Simulation summary

Sr3Bi2O4Te2 (R-3m) by r2SCAN+D3(BJ) => volume 21.7 Å3/atom
ZnMg2S2Se (C2) by PET-OMAD-S (machine-learned potential) => volume 18.5 Å3/atom
YNbGe (I4/mmm) by PET-MAD-S 1.6 (machine-learned potential) => volume 21.4 Å3/atom
Zr6CN5 (C2/m) by SevenNet-0 (machine-learned potential) => volume 12.4 Å3/atom
Fe2RuMn3Ni2 (R3m) by DFT-r2SCAN (remark: doubtful) => volume 12.9 Å3/atom
Ir2Si3 (P-4c2) by DFT-r2SCAN => volume 14.4 Å3/atom
Sr6CTeCl6 (P4/mmm) by DFT-PBEsol => volume 30.4 Å3/atom
Tl4SnSe8 (R3m), -1.5% axial strain in the [0001] direction by PET-OMAD-S+D3(BJ) (machine-learned potential) => volume 27.0 Å3/atom